Simulation summary

Formula; Symmetry; Case; Functional; Remark; Result
B2 WMo; Pm-3m; (110) surface, 13.3 Å film; PBEsol; -; electron work function 4.71 eV
YSn3; Pm-3m; (111) surface, 5.3 Å film; LDA; doubtful; average DOS within approximately ±0.2 eV of the Fermi level 0.527 states/eV per atom
Ta2NbSi6; C222; (001) surface, 6.6 Å film; PET-OMAD-S (machine-learned potential); -; surface energy γ 2.31 J m⁻²
ordered In0.2Ga0.8As0.8Sb0.2; R3m; (11-20) surface, 4.1 Å film; r2SCAN; -; calculated VBM–CBM gap 1.68 eV